crystal; symmetry; method; remark; mixing enthalpy with respect to Pm Hg4S3Te and Pm Hg4S3Se [meV atom⁻¹]
Hg8S6TeSe; Cm; OFR2; doubtful: it includes the strain energy of another functional's geometry; 0.413